First-principles data

With r²SCAN, we obtain for the (100) face of tetragonal CaMn$_4$Ge$_6$ (I$\bar{4}$2m, #121) (9.5 Å thick) a net spin moment of 0.95 Bohr magnetons per atom.
Calculations on orthorhombic MnFe$_5$GeGa (Amm2, #38) with r²SCAN yield a net spin moment of 1.79 Bohr magnetons per atom.
With r²SCAN, we obtain for the (100) face of tetragonal PuSbTe (P4/nmm, #129) (4.3 Å thick) a net spin moment of 1.67 Bohr magnetons per atom.
With LDA, we obtain for monoclinic MnRh$_2$Pd$_6$ (C2/m, #12) (remark: not the ground state) a net spin moment of 0.37 Bohr magnetons per atom.